Computed values

Task: estimate the PBEsol result for NaMgPO$_3$ (Cmcm, no. 63) (remark: without LO-TO splitting).
Answer: highest Γ-point phonon frequency 768 1/cm

Q: What does PET-OMAD-S (machine-learned potential) give for Pt$_5$Pd$_3$Si$_8$ (Pm, no. 6) (remark: without LO-TO splitting)?
A: The highest Γ-point phonon frequency is 402 1/cm.

Q: What does SevenNet-0 (machine-learned potential) give for CuCo$_3$ (R-3m, no. 166) (remark: without LO-TO splitting)?
A: The highest Γ-point phonon frequency is 211 1/cm.

Task: estimate the PET-OMat-S+D3(BJ) (machine-learned potential) result for CaMgAsI (Pmm2) (remark: without LO-TO splitting).
Answer: highest Γ-point phonon frequency 341 1/cm